Cs₃Pb₂PaTe₆ (C2/m) by HSE -> calculated direct gap E_g^dir 2.01 eV, calculated electronic band gap E_g with SOC included 1.82 eV, calculated smallest direct gap including spin–orbit coupling (SOC) 1.83 eV
Sr₂Zn₇F₁₈ (P1̄) by r²SCAN -> calculated direct gap E_g^dir 4.93 eV